r2SCAN+rVV10 run on MeOH adsorbed on bare 4H-SiC(11-20), coverage 0.93 per nm², intact (remark: at best metastable, as a reacted form is lower in r2SCAN+rVV10) finished: q_ads (Bader, net) = -0.11 e, vacuum-level change caused by the adsorbate = -0.77 eV
rev-vdW-DF2 run on Rh(acac)(CO)2 adsorbed on Rh(111) precovered with 7.6 CO per nm², 1.57 nm² cell, acac: acetylacetonate finished: total net Bader charge summed over the adsorbate atoms = 0.11 e, adsorption-induced work function change = -1.14 eV, highest-frequency harmonic mode of the adsorbate = 3121 cm⁻¹
rev-vdW-DF2 run on CCCHCC adsorbed on the Al/Cu-terminated (101) surface of θ-CuAl2 finished: total net Bader charge summed over the adsorbate atoms = -3.50 e, work function change upon adsorption at one adsorbate per 1.41 nm² = -0.12 eV, highest-frequency harmonic mode of the adsorbate = 3092 cm⁻¹
rev-vdW-DF2 run on CHCHCCHO_ads on iridium (100) finished: total net Bader charge summed over the adsorbate atoms = -0.79 e, work function change upon adsorption at one adsorbate per 1.19 nm² = -0.67 eV, highest-frequency harmonic mode of the adsorbate = 3020 cm⁻¹
rev-vdW-DF2 run on SiH3SiHSiH3 adsorbed on Si-terminated CoSi2(111) precovered with 3.4 acac per nm², 1.49 nm² cell, acac: acetylacetonate (remark: the surface itself rearranges; the layer rearranges into a higher form than its reference, and a lower one may exist; the layer has a lower arrangement that the search missed) finished: total net Bader charge summed over the adsorbate atoms = -0.08 e, adsorption-induced work function change = 0.05 eV, highest-frequency harmonic mode of the adsorbate = 2253 cm⁻¹
rev-vdW-DF2 run on HCl adsorbed on Al/Rh-terminated RhAl(110) precovered with 7.9 P per nm², 1.01 nm² cell (remark: the layer has a lower arrangement that the search missed; the search may have missed a lower arrangement of the layer) finished: total net Bader charge summed over the adsorbate atoms = -0.09 e, adsorption-induced work function change = 0.07 eV, highest-frequency harmonic mode of the adsorbate = 2203 cm⁻¹
rev-vdW-DF2 run on CH3OH adsorbed on the Ru(10-15) surface precovered with 5.9 × 10^14 C2H5/cm², 1.35 nm² cell (remark: the layer has a lower arrangement that the search missed; the search may have missed a lower arrangement of the layer) finished: total net Bader charge summed over the adsorbate atoms = -0.03 e, adsorption-induced work function change = -0.31 eV, highest-frequency harmonic mode of the adsorbate = 3180 cm⁻¹
rev-vdW-DF2 run on I-precovered Mo(321) (5.4 I per nm²) with adsorbed OH, 1.11 nm² cell finished: total net Bader charge summed over the adsorbate atoms = -0.61 e, adsorption-induced work function change = -0.10 eV, highest-frequency harmonic mode of the adsorbate = 3564 cm⁻¹
rev-vdW-DF2 run on SiH2CH3(ads) on Si-terminated t-MoSi2(112) (Mo precoverage = 19.4 nm⁻²), 1.24 nm² cell (remark: the surface itself rearranges; the layer rearranges into a lower form than its reference; an adsorbed state may be short-lived) finished: total net Bader charge summed over the adsorbate atoms = -0.53 e, adsorption-induced work function change = 0.15 eV, highest-frequency harmonic mode of the adsorbate = 3027 cm⁻¹
r2SCAN+rVV10 run on NO adsorbed on fluorinated bixbyite In2O3(111), with 3.4 bridging F per nm², coverage 0.56 per nm², intact (remark: a self-trapped state could be lower; the gap nearly closes, so it's sensitive to the cell and method; a bond of the surface opens) finished: q_ads (Bader, net) = -0.11 e, vacuum-level change caused by the adsorbate = -0.20 eV, unsigned net spin moment of the adsorbate by Hirshfeld population analysis = 0.01 Bohr magnetons
r2SCAN+rVV10 run on WCl5 adsorbed on the clean Al(111) surface, coverage 0.91 per nm², intact (remark: some Bader basins are ill defined) finished: q_ads (Bader, net) = -3.07 e
rev-vdW-DF2 run on SiH3SiH2SiH2 adsorbed on Si-terminated MnP-type RhSi(011) (axes b < a < c) precovered with 4.4 PF3 per nm², 1.58 nm² cell finished: total net Bader charge summed over the adsorbate atoms = 0.02 e, adsorption-induced work function change = -0.37 eV, highest-frequency harmonic mode of the adsorbate = 2186 cm⁻¹
rev-vdW-DF2 run on HI adsorbed on Al-terminated RuAl(100) precovered with 5.6 I per nm², 1.07 nm² cell (remark: an adsorbed state may be short-lived) finished: total net Bader charge summed over the adsorbate atoms = -0.08 e, adsorption-induced work function change = -0.05 eV, highest-frequency harmonic mode of the adsorbate = 1859 cm⁻¹
rev-vdW-DF2 run on RuF5 on Cl-precovered (6.2 Cl/nm²) Ru/Si-terminated CsCl-type RuSi(110), 0.97 nm² cell (remark: the surface itself rearranges; an adsorbed state may be short-lived; the search may have missed a lower arrangement of the layer) finished: total net Bader charge summed over the adsorbate atoms = -2.11 e, adsorption-induced work function change = 0.77 eV, highest-frequency harmonic mode of the adsorbate = 604 cm⁻¹
rev-vdW-DF2 run on SiCl3 on PF3-precovered (1.9 nm⁻²) Ni-terminated δ-Ni2Si(100), b<a<c, 1.05 nm² cell finished: total net Bader charge summed over the adsorbate atoms = -0.05 e, adsorption-induced work function change = 0.18 eV, highest-frequency harmonic mode of the adsorbate = 522 cm⁻¹
r2SCAN+rVV10 run on RuO4 adsorbed on a bare MgO(100) slab, coverage 0.71 per nm², intact (remark: the gap nearly closes, so it's sensitive to the cell and method) finished: q_ads (Bader, net) = -0.41 e, vacuum-level change caused by the adsorbate = 0.40 eV
rev-vdW-DF2 run on I adatom on Si-terminated TaSi2(10-12) at an Si precoverage of 11.8 nm⁻², 1.53 nm² cell finished: total net Bader charge summed over the adsorbate atoms = -0.46 e, adsorption-induced work function change = 0.05 eV, highest-frequency harmonic mode of the adsorbate = 141 cm⁻¹
rev-vdW-DF2 run on AlH3(N(CH3)3) adsorbed on Al/Ir-terminated IrAl(110) precovered with 15.6 Ir per nm², 1.02 nm² cell (remark: a bond is so stretched that an adsorbate may be little more than its pieces; an adsorbed state may be short-lived; it may split as it lands) finished: total net Bader charge summed over the adsorbate atoms = 1.35 e, adsorption-induced work function change = -2.76 eV, highest-frequency harmonic mode of the adsorbate = 3045 cm⁻¹
rev-vdW-DF2 run on SiH2Cl2 on Ni/Si-terminated NiSi(111) in the presence of preadsorbed PF3 (2.6 × 10¹⁴ cm⁻²), 1.16 nm² cell finished: total net Bader charge summed over the adsorbate atoms = 0.01 e, adsorption-induced work function change = 0.06 eV, highest-frequency harmonic mode of the adsorbate = 2222 cm⁻¹
rev-vdW-DF2 run on OH adsorbed on Si-terminated Mo3Si(110) precovered with 11.8 O per nm², 1.35 nm² cell (remark: the surface itself rearranges; the layer has a lower arrangement that the search missed) finished: total net Bader charge summed over the adsorbate atoms = -0.78 e, adsorption-induced work function change = -0.29 eV, highest-frequency harmonic mode of the adsorbate = 3753 cm⁻¹
r2SCAN+rVV10 run on OH adsorbed on TiN(111) terminated by a complete F layer on the sites of the next N layer, coverage 1.08 per nm², intact (remark: an idealized termination; at best metastable, as a reacted form is lower in r2SCAN+rVV10; a bond of the surface opens) finished: q_ads (Bader, net) = -0.70 e, work function change upon adsorption = -0.03 eV, unsigned net spin moment of the adsorbate by Hirshfeld population analysis = 0.00 Bohr magnetons
r2SCAN+rVV10 run on SiHMe3 adsorbed on a free monolayer of WS2, coverage 0.72 per nm², intact finished: q_ads (Bader, net) = -0.01 e, vacuum-level change caused by the adsorbate = 0.12 eV
r2SCAN+rVV10 run on EtOH adsorbed on zinc-blende ZnS(110), with one H2S for each top Zn, a third of them split into SH and H, coverage 0.82 per nm², intact finished: q_ads (Bader, net) = 0.00 e, vacuum-level change caused by the adsorbate = -0.43 eV
rev-vdW-DF2 run on SiH3 adsorbed on Si-terminated NiSi2(111) precovered with 7.8 CO per nm², 1.15 nm² cell (remark: the layer has a lower arrangement that the search missed; the layer is metastable) finished: total net Bader charge summed over the adsorbate atoms = 0.16 e, adsorption-induced work function change = 0.05 eV, highest-frequency harmonic mode of the adsorbate = 2182 cm⁻¹
rev-vdW-DF2 run on CCCCC adsorbed on Al/Co-terminated CoAl(110) precovered with 3.3 I per nm², 0.91 nm² cell finished: total net Bader charge summed over the adsorbate atoms = -2.61 e, adsorption-induced work function change = 0.13 eV, highest-frequency harmonic mode of the adsorbate = 1754 cm⁻¹
r2SCAN+rVV10 run on iPrOH adsorbed on hydroxylated wurtzite ZnO(0001), with 5.6 bridging OH per nm², coverage 0.92 per nm², intact (remark: the slab has an unscreened polarization field; at best metastable, as a reacted form is lower in r2SCAN+rVV10; a bond of the surface opens) finished: q_ads (Bader, net) = -0.03 e, vacuum-level change caused by the adsorbate = 0.36 eV
rev-vdW-DF2 run on HfH(NH)F adsorbed on Hf/N-terminated HfN(100) finished: total net Bader charge summed over the adsorbate atoms = -0.60 e, work function change upon adsorption at one adsorbate per 1.03 nm² = 1.00 eV, highest-frequency harmonic mode of the adsorbate = 3437 cm⁻¹
r2SCAN+rVV10 run on RuCp2 adsorbed on bare Si(111), with adatoms and rest atoms (2×2), coverage 0.65 per nm², intact (remark: partly dissociated, with a bond stretched by over 18%; some Bader basins are ill defined) finished: q_ads (Bader, net) = -1.00 e
r2SCAN+rVV10 run on acetic acid adsorbed on Ge(100)-(2×1), with one SH and one H on each dimer, and every SH on the same side of the row, coverage 0.78 per nm², intact finished: q_ads (Bader, net) = -0.05 e, vacuum-level change caused by the adsorbate = -0.34 eV
rev-vdW-DF2 run on adsorbed cyclic CH2CH2CH2CH2CH2CH on the Ti5Si3(0001) surface exposing both Si and Ti (remark: the program warned about an electronic state) finished: total net Bader charge summed over the adsorbate atoms = -0.61 e, work function change upon adsorption at one adsorbate per 1.44 nm² = -0.75 eV, highest-frequency harmonic mode of the adsorbate = 2979 cm⁻¹
rev-vdW-DF2 run on Ni(tmeda)Cl2 adsorbed on Al/Ni-terminated NiAl(110) precovered with 11.0 H per nm², 1.64 nm² cell, tmeda: tetramethylethylenediamine finished: total net Bader charge summed over the adsorbate atoms = -0.63 e, adsorption-induced work function change = -1.21 eV, highest-frequency harmonic mode of the adsorbate = 3058 cm⁻¹
r2SCAN+rVV10 run on PH3 adsorbed on a bare RuO2(110) slab, coverage 0.85 per nm², intact (remark: the slab's magnetism is unchecked; the slab's magnetism is probably much exaggerated; at best metastable, as a reacted form is lower in r2SCAN+rVV10) finished: q_ads (Bader, net) = 0.29 e, work function change upon adsorption = -0.66 eV, unsigned net spin moment of the adsorbate by Hirshfeld population analysis = 0.00 Bohr magnetons